{"formula": "orthorhombic Ni2CoB3", "sg": "Amm2", "xc": "DFT (r2SCAN)", "volume [Å³/atom]": 7.8}